Calculated properties

At the rev-vdW-DF2 level, MgCp2 adsorbed on bare Pt(111) (coverage 0.94 per nm², intact) (remark: partly dissociated, with a bond stretched by over 18%) shows a shortest bond from adsorbate Mg to surface Pt of 2.64 Å.